| Crystal | Case | Method | Remark | Result |
|---|---|---|---|---|
| the gas-phase protolysis WCl5 + HI → WCl4I + HCl | - | ωB97X-D3(BJ) | - | W-Cl distance (reacting bond in the first reactant) 2.30 Å; W-Cl Mayer bond order (reacting bond in the first reactant) 1.10; Hirshfeld charge on the W in the first reactant 0.51 e; H-I distance (reacting bond in the second reactant) 1.61 Å; H-I Mayer bond order (reacting bond in the second reactant) 0.99 |
| a free-standing (001) film of 6 cation layers cut from polar orthorhombic (Pca21) HfO2 | polar axis c, 1×2 cell, with 2 × (OH⁻ added on the positive face and H⁺ added on the negative face), doped with 1 Si for Hf per 52 Å² cell, dopants in the outermost cation layer at the polarization's positive face | one-shot HSE06 on r2SCAN+rVV10 orbitals and geometries | not checked against measurements | solution energy (taking up α-cristobalite and giving off monoclinic HfO2) 0.348 eV per Si |
| gaseous RhMe(CO) | name: carbonyl(methyl)rhodium | ωB97X-D3(BJ) | - | Hirshfeld charge on the Rh atom 0.23 e; Hirshfeld charge on the methyl ligand -0.12 e; Hirshfeld charge on the carbonyl ligand -0.11 e |
| gaseous MoHF4⁻ | triplet, anion of: tetrafluorohydridomolybdenum | ωB97X-D3(BJ) | - | Hirshfeld charge on the Mo atom 0.61 e; Hirshfeld charge on the H atom -0.14 e; Hirshfeld charge on each F atom -0.37 e; Hirshfeld spin population on the Mo atom 1.70; Hirshfeld spin population on the H atom 0.02; Hirshfeld spin population on each F atom 0.07 |